BeI2 (Ibam) by HSE06+D3 → calculated minimum direct band gap 4.76 eV, density 4.55 g/cc, formation energy with respect to competing phases 16 meV atom⁻¹; vs experiment: density 4.325 g/cm³ (orthorhombic, 298 K)
Mg4ZnO5 (C2/c) by HSE06 hybrid DFT → calculated minimum direct band gap 5.16 eV